Simulation summary

[r²SCAN+rVV10] SrGaAs (space group Pnma, #62): permittivity at 633 nm (ε1) = 15, permittivity at 633 nm (ε2) = 13
[r²SCAN+rVV10] Ba3BiAs (space group Cmmm, #65): permittivity at 633 nm (ε1) = 10, permittivity at 633 nm (ε2) = 5.7
[r2SCAN] YMg2Zn (space group Cmcm, #63): permittivity at 633 nm (ε1) = -16, permittivity at 633 nm (ε2) = 20
[r2SCAN] LaZnSi (space group I-4m2, #119): permittivity at 633 nm (ε1) = 4.8, permittivity at 633 nm (ε2) = 18
[r2SCAN] TaSn2 (space group Fddd, #70): permittivity at 633 nm (ε1) = 6.5, permittivity at 633 nm (ε2) = 20
[r2SCAN] Y2RhCu (space group Amm2): permittivity at 633 nm (ε1) = -2.0, permittivity at 633 nm (ε2) = 17
[r2SCAN] Ca2RuPt3Si4 (space group P-4m2, #115): permittivity at 633 nm (ε1) = -3.8, permittivity at 633 nm (ε2) = 20
[r2SCAN] Sc2NiCu (space group Fm-3m, #225): permittivity at 633 nm (ε1) = -0.17, permittivity at 633 nm (ε2) = 7.4